## YCo5 (space group Cmmm), transition: Curie
PBE linear response, Monte Carlo results
Curie temperature from linear response: 1094 K
experiment: YCo5 (P6/mmm): Curie temperature = 987 K